Calculated properties

| compound | system | theory | remark | result |
|---|---|---|---|---|
| bare TiN(100) | reaction SiPh(OMe)3 → C9H13O3Si* + H* (by C-H scission, with the H going to the surface's N; SiPh(OMe)3 = trimethoxy(phenyl)silane), 1.16 nm² cell | r²SCAN+rVV10 | this method missed its lab check on barriers; crowded by its periodic images | activation barrier (from the adsorbed state) 1.42 eV |
| (101) face of low cristobalite (SiO2) bearing 4.9 F atoms per nm² | etch step (*O)3SiF + H(g) → (*O)2SiHF + *O• (H• breaking the Si-O back bond, from the Si side), 1.63 nm² surface cell | HSE06-D3(BJ)//r²SCAN+rVV10 with a ωB97M-V cluster correction | r2SCAN+rVV10 missed its lab check on barriers; a lower path may exist; semilocal DFT tends to lower or remove radicals' barriers; the saddle may be that of another motion | activation barrier (from the adsorbed state) 1.91 eV; transition-state energy (relative to the separated reactants) 1.91 eV; reverse barrier 0.02 eV; overall barrier (largest rise from any state to a later one) 1.91 eV |
| H-terminated Si(110) | reaction GeCl4(g) + H* → GeCl3* + HCl(g) (exchange with a surface group; the two bonds swap partners) at a surface Si atom, 1.25 nm² supercell | rev-vdW-DF2//r²SCAN+rVV10 | not checked against measurements | activation barrier (from the adsorbed state) 2.14 eV; transition-state energy (relative to the separated reactants) 1.80 eV; reverse barrier (from the adsorbed products) 2.12 eV; overall barrier (largest rise from any state to a later one, desorption included) 2.14 eV |
| W(110) with a terrace F density of 8.0 per nm² | etch step *WF3 + *F → WF4(g) (the W is an adatom, and takes F from the terrace), 1.13 nm² surface cell | rev-vdW-DF2//r²SCAN+rVV10 | not checked against measurements; a higher saddle may lie on the way | activation barrier 0.92 eV; reverse barrier (from the adsorbed products) 0.79 eV |
| H-Ge(110) surface with each top Ge atom singly terminated | etch step (*Ge)(*GeH)2GeH + H2O(g) + H2O(g) → (*Ge)(*GeH)GeH(OH) + *GeH2 + H2O(g) (H2O breaking the Ge-Ge chain bond, with a second H2O as the proton's relay), 1.36 nm² surface cell | HSE06-D3(BJ)//r²SCAN+rVV10 with a ωB97M-V cluster correction | r2SCAN+rVV10 missed its lab check on barriers | activation barrier (from the adsorbed state) 2.23 eV; transition-state energy (relative to the separated reactants) 1.74 eV; reverse barrier (from the adsorbed products) 1.10 eV |
| α-phase Al2O3(0001) surface after hydroxylation, with an areal density of bridging OH of 15.3 nm⁻² | reaction O-H* + SiMe3(NMe2) → O-SiMe3* + HNMe2 (first ligand exchange), 1.37 nm² surface cell | rev-vdW-DF2//r²SCAN+rVV10 | r2SCAN+rVV10 missed its lab check on barriers; a higher saddle may lie on the way; a lower path may exist; no saddle was found; the by-product is still bonded | activation barrier (from the adsorbed state) 2.01 eV |
| amorphous Si3N4 surface with 4.3 NH2 nm⁻² and 4.3 NH nm⁻² | reaction Mo(cht)(CO)3 → Mo(cht)(CO)2* + CO (Mo(cht)(CO)3 = tricarbonyl(cycloheptatriene)molybdenum), 1.16 nm² supercell | rev-vdW-DF2//r²SCAN+rVV10 | r2SCAN+rVV10 missed its lab check on barriers; its edge-sharing tetrahedra may be unusually reactive; one patch of a glass that a learned potential made; the slab has a lower form | activation barrier (from the adsorbed state) 1.52 eV; transition-state energy (relative to the separated reactants) 0.73 eV |
| Si0.5Ge0.5(100)-(2×1), with one F on each dimer atom | etch step F2(g) → F (on a further Si) + F (on its neighbour Ge and a further Si), with the surface's Ge-Si parted (the first reaction of F2 near the Ge-Ge back bond of (*Ge)2GeF2; once the site has reacted with 1 F2), 1.22 nm² cell | r²SCAN+rVV10 | this method missed its lab check on barriers; another bond may react more easily; one random arrangement of the alloy; the saddle may be that of another motion | activation barrier (from the adsorbed state) 0.02 eV; transition-state energy (relative to the separated reactants) -0.19 eV; reverse barrier 5.70 eV; overall barrier (largest rise from any state to a later one) 0.02 eV |
| clean Rh(111) surface | reaction BuSH → C4H9S* + H* (by C-H scission; BuSH = butanethiol), 0.99 nm² supercell | rev-vdW-DF2//r²SCAN+rVV10 | r2SCAN+rVV10 missed its lab check on barriers; a lower path may exist; its electronic state is in doubt; r2SCAN+rVV10's magnetism here may be an artefact | activation barrier (from the adsorbed state) 0.69 eV; transition-state energy (relative to the separated reactants) -0.96 eV |
| Mo(110) clean surface | reaction MoO2Cl2 → MoOCl2* + O* (dissociative adsorption), 1.12 nm² surface cell | RPBE//r²SCAN+rVV10 | r2SCAN+rVV10 missed its lab check on barriers; a lower path may exist; other bonds change too | activation barrier (from the start of the path) 0.08 eV; transition-state energy (relative to the separated reactants) -2.55 eV; reverse barrier 0.38 eV |
| a-Ta2O5 slab with 4.7 surface OH per nm² | reaction MoF6 → MoF5* + F* (with one of the surface's O pulled off it and onto the Mo in the product's settled form), 1.27 nm² supercell | rev-vdW-DF2//r²SCAN+rVV10 | r2SCAN+rVV10 missed its lab check on barriers; includes a surface proton's move; one patch of a glass that a learned potential made; the slab has a lower form | activation barrier (from the adsorbed state) 0.61 eV |
| surface-fluorinated wurtzite ZnO(10-10), θ(F) = 11.9 nm⁻² | ligand transfer F* + GeCl4 → Cl* + GeFCl3, which hands Cl to a top Zn atom (originally bonded to 4 F and 1 O), 1.34 nm² surface cell | r²SCAN+rVV10 | this method missed its lab check on barriers; the surface is metastable, as it has a lower form | activation barrier (from the adsorbed state) 0.51 eV; transition-state energy (relative to the separated reactants) -0.06 eV; reverse barrier (from the adsorbed products) 0.91 eV; overall barrier (largest rise from any state to a later one, desorption included) 0.51 eV |